First-principles data

According to r2SCAN+U, CrF3 (chromium(III) fluoride) (#62) has a weak magnetisation μ0M of 36.6 mT.